Simulation summary

Q: What does LC-ωPBE-D3(BJ)/SMD//B3LYP-D4 give for aqueous Si–Si bond cleavage in SiHF2-SiH3 (a cluster model of silicon) by H2O with the assistance of NH3 (associative pathway, 3 additional explicit waters, etchant concentration 1 mol/L) (remark: this method missed its lab check)?
A: The Gibbs energy of the product complex relative to the separated reactants (25 °C) is -133.1 kJ/mol.

Task: estimate the ωB97M-V/C-PCM//B3LYP-D4 result for Si-Si bond cleavage in Si(OH)3-SiH(SiH3)2 (a cluster model of silicon) by F⁻ in aqueous solution (associative pathway, 3 additional explicit waters, etchant concentration 1 mol/L) (remark: this method missed its lab check).
Answer: Gibbs energy of the product complex relative to the separated reactants (25 °C) -73.6 kJ/mol

Q: What does ωB97M-V/C-PCM//B3LYP-D4 give for hydrolysis of the In–As bond in the InAs cluster model In(OH)2(H2O)-AsH2 by H2O in aqueous solution (1 extra explicit H2O, pure water with no added etchant, hydrolytic mechanism) (remark: this method missed its lab check; a structure keeps a stray imaginary mode; includes the metal's uptake of water; the metal may hold too few waters)?
A: The Gibbs energy of the product complex relative to the separated reactants (25 °C) is 61.4 kJ/mol.

Q: What does LC-ωPBE-D3(BJ)/SMD//B3LYP-D4 give for Si-O bond cleavage in Si(OH)3-OH by NH3 in aqueous solution (associative pathway, 3 additional explicit waters, etchant concentration 1 mol/L) (remark: this method missed its lab check)?
A: The Gibbs energy of the product complex relative to the separated reactants (25 °C) is 80.3 kJ/mol.

Q: What does DLPNO-CCSD(T)/CBS//B3LYP-D4 plus ωB97M-V/SMD solvation give for hydrolysis of the Si–N bond in the SiCN cluster model SiF3-N(CH3)2 by H2O in aqueous solution (pure water, 3 explicit water molecules added, via the associative pathway) (remark: this method missed its lab check)?
A: The Gibbs energy of the product complex relative to the separated reactants (25 °C) is -98.3 kJ/mol.

Q: What does PBE0-D3(BJ)/SMD//B3LYP-D4 give for the aqueous cleavage of the Si-Si bond of SiH(OSiH3)2-SiH3 (a cluster model of silicon's native oxide) by F⁻ with NH4⁺ (3 extra explicit H2O, [preassociated etchant] = 1 M, associative mechanism) (remark: this method missed its lab check)?
A: The Gibbs energy of the product complex relative to the separated reactants (25 °C) is -69.8 kJ/mol.

Q: What does PBE0-D3(BJ)/SMD//B3LYP-D4 give for the H2C2O4-mediated scission of the In–O bond of the In2O3 cluster model In(OH)2(H2O)-OIn(OH)2(H2O) in water (3 additional explicit water molecules, 1 M etchant, pathway in which the metal first binds the incoming group) (remark: this method missed its lab check; includes the metal's uptake of water; the metal may hold too few waters; forms with a further bridge, which can be much lower, were left out)?
A: The Gibbs energy of the product complex relative to the separated reactants (25 °C) is -106.2 kJ/mol.

Task: estimate the LC-ωPBE-D3(BJ)/SMD//B3LYP-D4 result for Si(CH3)F2–OSiH3 + HF·H3O⁺ (aqueous Si–O cleavage, low-k OSG cluster model) (3 extra explicit H2O, [preassociated etchant] = 1 M, associative mechanism) (remark: this method missed its lab check).
Answer: Gibbs energy of the product complex relative to the separated reactants (25 °C) 31.2 kJ/mol

Q: What does ωB97M-V/C-PCM//B3LYP-D4 give for the aqueous cleavage of the Si-N bond of SiCl(OH)2-NHSiH3 (a cluster model of nitride with leftover Cl) by OH⁻ with N(CH3)4⁺ (3 extra explicit H2O, [preassociated etchant] = 1 M, associative mechanism) (remark: this method missed its lab check)?
A: The Gibbs energy of the product complex relative to the separated reactants (25 °C) is -66.7 kJ/mol.

Q: What does ωB97M-V/C-PCM//B3LYP-D4 give for aqueous Si-Ge oxidation by CH3CO3H (SiGe cluster model: SiF3-Ge(SiH3)3) (reactants plus 3 explicit H2O, etchant conc. 1 M, multistep oxidative route) (remark: this method missed its lab check)?
A: The Gibbs energy of the product complex relative to the separated reactants (25 °C) is -415.4 kJ/mol.

Task: estimate the LC-ωPBE-D3(BJ)/SMD//B3LYP-D4 result for Si–O bond cleavage in SiF3-OSi(OH)3 (a cluster model of SiO2) by H3PO4 together with H3O⁺ in aqueous solution (3 extra explicit H2O, [preassociated etchant] = 1 M, associative mechanism) (remark: this method missed its lab check).
Answer: Gibbs energy of the product complex relative to the separated reactants (25 °C) 31.5 kJ/mol

Task: estimate the ωB97M-V/C-PCM//B3LYP-D4 result for the In-O bond-breaking reaction in aqueous etching of In silicate by the F⁻ ion (cluster model In(OH)2(H2O)-OSi(OH)3) (3 additional explicit water molecules, 1 M etchant, pathway in which the metal first binds the incoming group) (remark: this method missed its lab check; includes the metal's uptake of water; the metal may hold too few waters; forms with a further bridge, which can be much lower, were left out).
Answer: Gibbs energy of the product complex relative to the separated reactants (25 °C) -42.3 kJ/mol

Q: What does ωB97M-V/C-PCM//B3LYP-D4 give for Si–O bond breaking in SiF3-OZr(OH)3 (a cluster representing zirconium silicate) via H3O⁺-assisted hydrolysis in water (associative pathway, 3 additional explicit waters, etchant concentration 1 mol/L) (remark: this method missed its lab check; includes the metal's uptake of water; the metal may hold too few waters; forms with a further bridge, which can be much lower, were left out)?
A: The Gibbs energy of the product complex relative to the separated reactants (25 °C) is -36.5 kJ/mol.

Q: What does r²SCAN-D4/SMD//B3LYP-D4 give for H2SO4-induced splitting of WO2(OH)-OWO2OH (WO3 model cluster) at its W–O bond under aqueous conditions (route starting with metal binding of the new group, in 1 M pre-associated etchant with 3 extra explicit solvent waters) (remark: this method missed its lab check; includes the metal's uptake of water; the metal may hold too few waters; forms with a further bridge, which can be much lower, were left out)?
A: The Gibbs energy of the product complex relative to the separated reactants (25 °C) is -9.4 kJ/mol.

Q: What does r²SCAN-D4/SMD//B3LYP-D4 give for the aqueous cleavage of the Si-Ge bond of Si(GeH3)(OH)2-GeH3 (a cluster model of SiGe) by OH⁻ (6 further explicit waters, etchant at 1 mol/L, associative path) (remark: this method missed its lab check)?
A: The Gibbs energy of the product complex relative to the separated reactants (25 °C) is -111.6 kJ/mol.

Task: estimate the r²SCAN-D4/SMD//B3LYP-D4 result for the breaking of the silicon–silicon bond in SiF3-SiH3 (a molecular model of silicon) by the F⁻ anion with the NH4⁺ cation in water (3 extra explicit H2O, [preassociated etchant] = 1 M, associative mechanism) (remark: this method missed its lab check).
Answer: Gibbs energy of the product complex relative to the separated reactants (25 °C) -127.4 kJ/mol